Formula  Space group  Functional  Result
Ti2PdCuGa2  P-6m2  DFT-r2SCAN  mean Bader charge (Ti) 1.30 e; mean Bader charge (Pd) -1.27 e; mean Bader charge (Cu) -0.66 e; mean Bader charge (Ga) -0.33 e
FeCH3PO3·H2O  P2_1  r²SCAN+rVV10  mean Bader charge (Fe) 1.49 e; mean Bader charge (H) 0.28 e; mean Bader charge (C) -0.74 e; mean Bader charge (P) 3.67 e; mean Bader charge (O) -1.46 e
InAlF6  P-31c  DFT-r2SCAN  mean Bader charge (In) 2.27 e; mean Bader charge (Al) 2.65 e; mean Bader charge (F) -0.82 e
Sr3Au4  Immm  DFT-r2SCAN  mean Bader charge (Sr) 1.41 e; mean Bader charge (Au) -1.06 e